Calculated properties

At the rev-vdW-DF2 level, an ordered monolayer of the carboxylic acid C12H24O3 (R-COOH → RCOO* + ½ H2, R = 11-hydroxyundecyl) on bare Ni(111) (5.5 molecules per nm², 2 per cell) shows a no. of gauche bonds in tails of 0 per cell, a mean number of surface anchoring bonds of 2 per molecule and a mean bonding distance between oxygen in the molecule and nickel in the surface of 1.95 Å.

According to RPBE on r2SCAN geometries, a magnesium dopant on an aluminum site in gold dialuminide (AuAl2) (Fm-3m) (remark: not checked against measurements) has a solution energy of Mg relative to bulk Mg and bulk Al of -0.03 eV.

At the PBEsol ΔSCF on r2SCAN geometries level, a lithium dopant on a magnesium site neighboring an oxygen monovacancy in B1 magnesium monoxide (charge +1, atom: Li with 5 O at 1.92 to 2.15 Å, part of the defect) (remark: such values missed their lab check, which had only other elements) shows a Li 1s XPS chemical shift vs. Li on the Mg site (q = -1) of 0.91 eV.

At the hybrid DFT (HSE06) level, N-decorated O vacancy near the interface of amorphous HfO2 on amorphous In2O3 (at a depth of 2.4 Å in amorphous In2O3 from interface 1) (remark: one site in one model; the glass itself may hold the carrier; includes a wider rearrangement of the stack; this method missed its lab check) shows a thermodynamic transition level ε(+5/+4) relative to the valence band maximum of amorphous In2O3 of 1.78 eV.

At the hybrid DFT (HSE06) level, substitutional In on the P site near the interface of In0.5Ga0.5As grown pseudomorphically on InP(001) (5.2-Å depth into InP relative to interface 1, bonded to 4 In atoms) (remark: one site in one model; this method missed its lab check) shows a thermodynamic charge transition level ε(0/-1) referenced to the InP valence band maximum of 0.93 eV and an EC − Et (0/-1, InP) of 0.39 eV.

According to RPBE//r2SCAN+rVV10, the reaction YI3* → Y vacancy + YI3(g) at a top Y atom (originally bonded to 3 O and 3 F) on bixbyite-structure Y2O3(111) fluorinated to 3.1 F per nm² (1.94 nm² slab cell) (remark: not checked against measurements; a state may be metastable) has an E_des of the etch product of 4.97 eV.

At the r2SCAN-D4//ωB97X-D3(BJ) level, the reactant complex of the gas-phase abstraction Ru(dmbd)(CO)3 + Br → Ru(CH3C(CH2)C(CH2)CH2)(CO)3 + HBr (doublet; dmbd: 2,3-dimethylbutadiene) (remark: not checked against measurements) shows an enthalpy at 298 K with respect to the infinitely separated reactants of -96.9 kJ/mol.

According to ωB97M-V/SMD//B3LYP-D4 with no outer waters, the aqueous conversion of [Mg(C5H7O2)(OH)(H2O)3] (octahedral, singlet, ligand bound by 2 carbonyl O) to [Mg(C5H7O2)(OH)(H2O)2] (trigonal bipyramidal, singlet, ligand bound by 2 carbonyl O) (balanced by liquid water; ligand, in any protonation state: acetylacetonate) (remark: not checked against measurements) has a standard Gibbs energy change (ΔG°, 25 °C) of 1.7 kJ/mol.

At the DFT (r2SCAN) level, an O atom (bonded to 2 In and 1 Ga; 3.08 Å from the defect) at an O vacancy (charge +2; the missing O was bonded to 3 In and 1 Ga; nearest metals In at 2.4 Å, In at 2.4 Å, Ga at 2.5 Å, In at 2.6 Å and Ga at 3.1 Å) in a-In-Ga-O (cation ratio In:Ga = 1:1) (remark: not checked against measurements; a learned potential made the glass; includes a lasting rearrangement of the glass; without the cell's charged background, about 0.2 eV higher per unit of positive charge; with the core hole its sign may differ) shows an O 1s binding energy shift in the initial-state approximation, relative to the O mean in the pristine film of 0.47 eV and a change in the atom's initial-state O 1s binding energy on introducing the defect of 0.25 eV.

According to RPBE//rev-vdW-DF2, the reaction Ru(cymene)(tmm)* → Ru(cymene)* + tmm* on Ru(0001) precovered with 5.0 H per nm² (1.59 nm² cell, cymene: p-cymene, tmm: trimethylenemethane) (remark: the search may have missed a lower arrangement of the layer; the clean surface's value is doubtful; DFT didn't follow the whole path; it binds differently on the clean surface) has a change in apparent activation energy relative to the clean surface, both measured from the gas phase of -0.48 eV.

At the r2SCAN+rVV10//rev-vdW-DF2 level, HCOO adsorbed on Ir(211) already carrying 12.8 F adatoms per square nanometre (slab cell with a surface area of 1.09 nm²) (remark: the same calculation in rev-vdW-DF2 missed its lab check on clean surfaces) shows a ΔE_form with H2O, CH4 and H2 gases as the energy reference of 1.64 eV and a change in E_ads with respect to the pristine surface (positive = less strongly bound) of 1.17 eV.

According to hybrid DFT (HSE06), Sn on Al's site in wurtzite AlN (P63mc) (charge 0, spin 1/2, about Cs symmetry, nucleus: Al with 4 N at 1.88 to 1.91 Å, 3.0 Å from the atom with the most spin, mean of 2 alike) (remark: this charge is never the stable one) has an e²qQ/h of ²⁷Al of -2.25 MHz, a quadrupole asymmetry parameter of 0.60, a Voronoi spin population of the atom of 0.026 electrons, a local s-channel spin population (PAW-sphere projection) of -0.001 electrons and a d contribution to the site's PAW-sphere spin magnetisation of 0.002 electrons.

According to rev-vdW-DF2, CH2C(O)CHCO adsorbed on the Pt(111) surface has a nearest-neighbour C_ads–Pt_surf distance of 2.02 Å, a nearest-neighbour O_ads–Pt_surf distance of 2.15 Å, a d(C–H) in the adsorbate of 1.10 Å, a d_max(C-C) within the adsorbate of 1.52 Å and a length of the longest C-O bond within the adsorbed species of 1.29 Å.

At the r2SCAN+rVV10 level, W(CO)6 on hydroxylated wurtzite-phase ZnO(0001) carrying 5.6 μ-OH groups per nm² (molecular adsorption, coverage 0.92 nm⁻²) (remark: the slab has an unscreened polarization field; a bond of the surface opens) shows a net Bader charge of the adsorbate of -0.29 e and an adsorption-induced vacuum level shift of 2.27 eV.

According to DFT (r2SCAN), an O atom (bonded to 1 In and 2 Ga; 2.53 Å from the defect) at an O vacancy (charge +2; the missing O was bonded to 3 In and 1 Ga; nearest metals Ga at 1.8 Å, In at 2.1 Å, In at 2.1 Å, In at 2.6 Å and Ga at 3.8 Å) in a-In-Ga-O (cation ratio In:Ga = 2:1) (remark: such values missed their lab check; a learned potential made the glass; includes a lasting rearrangement of the glass) has a ¹⁷O NMR quadrupolar coupling parameter C_Q of 3.80 MHz and a η (EFG) of 0.46.

At the rev-vdW-DF2 level, Mo(NH3)I3*-to-Mo(NH2)(HI)I2* conversion on Mo/N-terminated beta-Mo2N(001) (remark: this method puts whole depositions too far uphill; close to its periodic image, so may depend on the cell's size) shows a reaction energy with each species adsorbed separately of 0.79 eV.

According to DFT (r2SCAN), Ti at the Σ5 (001) twist grain boundary in fcc Cu (substituting for Cu, 1.56 solute atoms per nm²) (remark: the functionals differ on the solute's moment) has a magnetic moment of the Ti impurity of 0.44 Bohr magnetons.

According to LAK on r2SCAN geometries, an O atom (bonded to 1 Ga and 2 Zn; 3.44 Å from the defect) at two interstitial H from a split H2 (charge 0; as one H on metal and a hydroxyl; the metals nearest to either H are Zn at 1.7 Å, Zn at 1.7 Å, Zn at 2.3 Å, Ga at 2.4 Å and Ga at 2.6 Å) in amorphous InGaZnO4 of low density (5.53 g/cm³) (remark: such values missed their lab check; a learned potential made the glass) has a ¹⁷O NMR quadrupolar coupling parameter C_Q of 5.12 MHz.

According to RPBE + harmonic transition-state theory on rescaled rev-vdW-DF2 geometries and vibrations, inward hopping of O atoms at the TiSi(210) surface with Si/Ti termination (axes b < c < a, 1.0 O atoms/nm², from its most stable site on the surface to that up to 2.15 Å deep) (remark: not checked against measurements) has a log10 k (k in s⁻¹) at 200 °C of -9.3, a log10 k (k in s⁻¹) at 300 °C of -5.5 and a log10 k (k in s⁻¹) at 400 °C of -2.8.

According to rev-vdW-DF2, the band of the antisymmetric deformation of CH3 bonded to N (the lower in wavenumber of 2 such; 2 modes per cell) at the reacting site before the step NMe2* + H* → HNMe2 (earlier: HNMe2 dissociates at a bond to H) on clean Mo(110) surface (1.1 nm² per periodic cell) (remark: not checked against measurements) has an infrared band strength per cell for out-of-plane polarisation of 0.0 km/mol.

According to r2SCAN+rVV10, a surface O atom (bonded to 3 Hf, and to Ti of the adsorbate; 1.2 Å below the adsorbate-free surface's top heavy atom) beside intact adsorbed TiF4 on hydroxylated monoclinic HfO2(-111), with 2.3 terminal OH and 2.3 bridging OH per nm² (coverage 0.76 per nm²) has a smallest bond length d(O–Hf) of 2.24 Å, a longest O–Hf bond length of 2.27 Å and a d(O–Ti_ads) of 2.00 Å.

According to DFT (r2SCAN), an O atom (bonded to 2 In and 1 Ga at 1.89 to 2.12 Å) in amorphous mixed oxide of indium, gallium and zinc in the atomic proportions 10:1:1 (quenched sample no. 7, free of defects) (remark: such values missed their lab check; a learned potential made the glass) has a ¹⁷O NMR quadrupolar coupling parameter C_Q of 4.08 MHz and a η (EFG) of 0.32.

At the hybrid DFT (HSE06) level, a carbon dopant on an arsenic site neighboring a boron monovacancy in cubic boron monoarsenide (F-43m) (most stable geometry for each charge state) (remark: the spin is unsure; not checked against measurements) shows a defect level E(-1/-2) − Ev, hydrostatic strain with ΔV/V₀ = -1.5% of 1.106 eV, a defect level E(-1/-2) − Ev, hydrostatic strain with ΔV/V₀ = +1.5% of 1.118 eV, a charge transition level ε(-1/-2) relative to the VBM at -2% biaxial strain in the (001) plane, most favorable defect orientation of 0.875 eV, a charge transition level ε(-1/-2) relative to the VBM at +2% biaxial strain in the (001) plane, most favorable defect orientation of 0.856 eV, a CTL (-1/-2) from the valence band edge at -1% strain, [110] uniaxial loading, most favourable orientation of 0.989 eV and a CTL (-1/-2) from the valence band edge at +1% strain, [110] uniaxial loading, most favourable orientation of 1.067 eV.

According to DFT (r2SCAN), Sb migration by the vacancy mechanism in Ni2Si (Pnma) (starting from Sb on Ni's site and a vacancy of Ni, whose lowest pair has Sb moved to Si's site, axes b < a < c, rich limits set by the pure elements or spontaneous vacancies, ignoring other compounds) (remark: this method missed its lab check; an upper bound; diffusion in real samples may be far faster) has an activation energy for diffusion including vacancy formation in the nickel-rich limit of 1.93 eV and an activation energy for diffusion including vacancy formation in the silicon-rich limit of 1.14 eV.

According to DFT (r2SCAN), a selenium dopant on an arsenic site neighboring an arsenic monovacancy in zinc blende gallium monoarsenide (spin state with total moment 0 μB for defect charge 0 and 1 μB for defect charge -1) (remark: one charge is never the lowest (negative U); the same atoms are lower as another defect; it has rearranged away from the named sites; one vibration describes it poorly; such values missed their lab check) has an effective phonon energy at charge 0, 0/-1 configuration coordinate of 11 meV, a Huang-Rhys parameter for charge state -1, from the relaxed geometry of charge state 0 of 85 and an effective phonon energy at charge -1, 0/-1 configuration coordinate of 10 meV.

According to RPBE on rescaled r2SCAN geometries, a self-supporting film (orientation (100), thickness 2.9 nm) of tantalum(IV) carbide (TaC) (Fm-3m) (13-layer slab) (remark: not checked against measurements) has an energy per atom relative to the bulk crystal at 0 K of 0.065 eV per atom and an effective surface energy γ_eff at 0 K (excess energy per nominal area) of 1.33 J m-2.

At the HSE06 on r2SCAN geometries level, an O atom (bonded to 1 In and 2 Ga; 2.90 Å from the defect) at an O vacancy holding one H (charge -1; as H on metal; the missing O was bonded to 1 In and 2 Ga; nearest metals Ga at 1.8 Å, In at 2.1 Å, Ga at 2.4 Å, In at 3.0 Å and Ga at 3.6 Å) in amorphous In-Ga oxide (In:Ga = 1:2) (remark: such values missed their lab check; a learned potential made the glass; it may ionize in a larger cell; metals trap two of the electrons, and in HSE06 such forms are almost never as stable as charge +1) shows a ¹⁷O NMR quadrupolar coupling parameter C_Q of 5.61 MHz.

According to DFT (r2SCAN), an aluminum dopant on a zirconium site neighboring a fluorine dopant on an oxygen site in hafnium zirconate (HfZrO4) (Pc) (alloy with ordered site occupancies, energetically preferred defect structure taken separately for each charge) (remark: not checked against measurements) has a relaxation volume for q = -1, EF at the VBM of -0.2 Å³ and a relaxation volume at charge -1, Fermi level at the bottom of the conduction band of -2.2 Å³.

At the DFT (r2SCAN) level, an O atom (bonded to 3 Ga; 2.74 Å from the defect) at an O vacancy holding one H (charge +1; as H on metal; the missing O was bonded to 3 Ga; nearest metals Ga at 1.9 Å, Ga at 1.9 Å, Ga at 2.2 Å, Ga at 3.2 Å and Ga at 3.4 Å) in Ga2O3 with an amorphous structure (remark: such values missed their lab check; a learned potential made the glass) shows a ¹⁷O NMR quadrupolar coupling parameter C_Q of 5.12 MHz and a η (EFG) of 0.62.

At the PBEsol ΔSCF on r2SCAN+rVV10 geometries level, an N atom (in C6H18N3Sn; bonded to 2 C and Sn, and to Si of the surface; N-C 1.49 Å, N-Sn 2.30 Å, N-surface Si 1.89 Å) of reacted Sn(NMe2)4 (split into C6H18N3Sn (on Ni and Si) and C2H6N (on Si)) on bare, unpassivated NiSi(010) (space group No. 62, Pnma setting, b shortest) (areal coverage of 0.44 per square nanometer) (remark: not checked against measurements; the thin slab distorts; the surface is metastable, as it has a lower form; other products may be lower) shows a Fermi-referenced nitrogen 1s binding energy plus the adsorbate-free surface's work function, minus the 1s binding energy of nitrogen bonded to 2 C and Sn in gaseous Sn(NMe2)4 of 0.73 eV.

At the r2SCAN+rVV10 on rev-vdW-DF2 geometries level, an ordered monolayer of the phosphonic acid C18H39O3P (R-PO(OH)2 → RPO3H* + ½ H2, R = octadecyl) on bare Ti(0001) surface (1-molecule cell, 4.49 molecules/nm²) (remark: this kind of calculation missed its lab check; r2SCAN+rVV10's magnetism here may be an artefact; such changes were mostly too negative; without spin, though the layer may be magnetic) shows a WF shift vs. uncoated substrate of -2.36 eV.

At the HSE06 band edges on the r2SCAN+rVV10 line-up level, the short-circuited Ag/o-HfO2/Ag heterostructure (polar Pca2_1 phase, all layers (111)-oriented) (6 cation layers, mismatch taken up by straining the fcc Ag, abrupt interfaces, no domain walls, P = 0 taken at cubic fluorite) (remark: this method missed its lab check; the electrode is strained by up to 7.0%; an electrode reconstructed) shows an electron barrier height for polarization directed away from the interface of 2.32 eV, an n-type SBH (polarization into the interface) of 1.74 eV, a p-type SBH (polarization away from the interface) of 3.78 eV and a hole barrier height for polarization directed toward the interface of 4.36 eV.